When a free-standing (110) film of 8 cation layers cut from polar orthorhombic (Pca21) Hf0.5Zr0.5O2 (polar axis c, Hf and Zr in alternate planes, 1×2 cell, bare) is calculated with r²SCAN+rVV10 (remark: the same calculation in HSE06 missed its lab check; the k-mesh can miss a band edge), the average bulk-referenced IP of the two surfaces is 6.16 eV.
We ran one-shot HSE06 on r²SCAN+rVV10 orbitals and geometries on a free-standing HfO2 slab (parent phase: polar orthorhombic Pca21, orientation: (011), cation layers: 8) (c-axis polarization, per 37 Å² cell: 1 extra F⁻ on the positive side, 1 extra H⁺ on the negative side) (remark: this method missed its lab check; sensitive to the arrangement of H; the k-mesh can miss a band edge) and found that its E_vac − E_VBM(bulk) at the positive polar surface is 9.49 eV and its ionisation potential from the bulk valence band maximum at the negatively polarised face is 6.93 eV.
We ran one-shot HSE06 on r²SCAN+rVV10 orbitals and geometries on a freestanding (101)-oriented nonpolar Pbcn ZrO2 thin film with a thickness of 8 cation layers (planes indexed using lattice constants 5.0, 5.6, 5.2 Å, after adsorption of 3 H2O on each face of the 41 Å² cell) (remark: this method missed its lab check; the Pbcn crystal isn't quite a minimum; sensitive to the arrangement of H; the k-mesh can miss a band edge) and found that its average bulk-referenced IP of the two surfaces is 7.36 eV.